First-principles data

According to BEEF-vdW + harmonic transition-state theory on rescaled rev-vdW-DF2 geometries and vibrations, H diffusion toward the surface at the Si-terminated (011) face of RhSi in the MnP-type structure (axes b < a < c, the most weakly bound atom of an adsorbed layer of 10.1 H atoms/nm² (8 per cell), with the others left on the surface, from its most stable site 2.15 to 4.3 Å deep to that up to 2.15 Å deep, no tunneling) (remark: not checked against measurements) has a log10 of the rate constant in s⁻¹ (200 °C) of 9.9, a log10 of the rate constant in s⁻¹ (300 °C) of 10.5 and a log10 of the rate constant in s⁻¹ (400 °C) of 11.0.